{"compound": "CuAu-ordered Ga2AsP", "space_group": "No. 115", "method": "PBEsol", "ρ [g/cm³]": 4.775, "⟨d_NN⟩ [angstrom]": 2.388, "lattice parameter along the a axis [angstrom]": 3.923, "unit-cell edge length c [angstrom]": 5.545, "mean bond length between the P site and its 4 nearest neighbours [angstrom]": 2.373}